CsSr$_2$TaO$_5$ in Immm, #71 by r²SCAN -> electron effective mass along the a axis 0.93 m_e, electron m* (∥ c) 1.6 m_e, electron effective mass along [010] 3.5 m_e
LuCuW$_2$O$_8$ in P2/c, #13 by r²SCAN -> electron effective mass along [010] 2.5 m_e, electron effective mass along [10$\bar{1}$] 2.6 m_e, m$_e$* at 21° from the (100) plane normal 7.3 m_e
PbSnWO6 in P-31c by r²SCAN -> electron mass m* in the basal (ab) plane 0.46 m_e, electron m* (∥ c) 2.7 m_e
Cs$_3$Ce$_2$AcS$_6$ in C2/m, #12 by r2SCAN+rVV10 -> effective mass m$_n$* for electrons 17° away from [101] 0.66 m_e, electron effective mass along [010] 0.67 m_e, effective mass m$_n$* for electrons 10° away from [10$\bar{1}$] 0.68 m_e
Ba3Cr2MoO9 in P63/mmc by r2SCAN+U -> electron mass m* in the basal (ab) plane 1.5 m_e
Ba$_2$SrBN$_3$ in P4/mmm, #123 by r²SCAN -> electron mass m* in the basal (ab) plane 0.35 m_e, electron m* (∥ c) 1.3 m_e
jarosite-type KFe$_3$(SeO$_4$)$_2$(OH)$_6$ by r2SCAN+U -> electron mass m* in the basal (ab) plane 4.6 m_e
lammerite (Cu$_3$(AsO$_4$)$_2$) by r²SCAN -> electron effective mass in a direction tilted 13 degrees from the perpendicular to the ab plane 5.1 m_e, electron effective mass at 13° from the a axis 30 m_e, electron effective mass along [010] 34 m_e
AlAgRb₂As₂ in Ibam, no. 72 by r2SCAN+rVV10 -> electron m* (∥ c) 0.14 m_e, electron effective mass along the a axis 0.18 m_e, electron effective mass along [010] 0.18 m_e
CsZnMoF$_6$ in Imma, #74 by r2SCAN+U -> electron effective mass along [010] 0.48 m_e, electron effective mass along the a axis 0.65 m_e, electron m* (∥ c) 0.67 m_e
Na$_2$NHSO$_3$ in Pccn, #56 by r²SCAN -> electron m* (∥ c) 0.67 m_e, electron effective mass along the a axis 0.80 m_e, electron effective mass along [010] 0.90 m_e
Ba$_3$CuSb$_2$O$_9$ in C2/m, #12 by r²SCAN -> electron effective mass along [010] 0.32 m_e, effective mass m$_n$* for electrons 13° away from [10$\bar{1}$] 0.34 m_e, electron effective mass in a direction tilted 22 degrees from the perpendicular to the ab plane 0.44 m_e
Na$_3$Sc$_2$(BO$_3$)$_3$ in R$\bar{3}$c, #167 by r²SCAN -> electron mass m* in the basal (ab) plane 0.64 m_e, electron m* (∥ c) 0.61 m_e
CsTl$_2$VCl$_6$ in R$\bar{3}$, #148 by r2SCAN+U+rVV10 -> electron mass m* in the basal (ab) plane 14 m_e, electron m* (∥ c) 4.1 m_e
RbSrCo2Br8 in P-1 by r2SCAN+U+rVV10 -> electron effective mass at 5° from the a axis 9.9 m_e, electron effective mass at 7° from the c axis 41 m_e
Bi$_2$NiHfO$_6$ in P2$_1$/c, #14 by r2SCAN+U -> electron effective mass in a direction tilted 16 degrees from the perpendicular to the ab plane 0.91 m_e, electron effective mass along [010] 0.99 m_e, electron effective mass at 16° from the a axis 1.3 m_e